DFT results

DFT-HSE06 run on monoclinic HfO2 (P2_1/c), Ca–Nb defect pair (Ca_Hf–Nb_Hf) (remark: the host may rearrange around Ca_Hf–Nb_Hf(+1)) finished: metastable (+/0) defect level above the top of the valence band = 1.22 eV, metastable donor ionization energy (+/0) = 4.46 eV
DFT-r2SCAN run on monoclinic ZrO2, Ca–Y defect pair (Ca_Zr–Y_Zr) finished: metastable (2-/3-) defect level above the top of the valence band = 0.48 eV